Compound  Space group  Method  Result
Tl₂ThF₆  #189  r²SCAN  m_n* parallel to the (001) plane 1.2 m_0; electron effective mass along c 0.29 m_0
Ca(AsF₆)(BF₄)  #62  r²SCAN  electron effective mass m_e* along the b direction 1.2 m_0; electron effective mass along c 1.3 m_0; m_e*[100] 1.4 m_0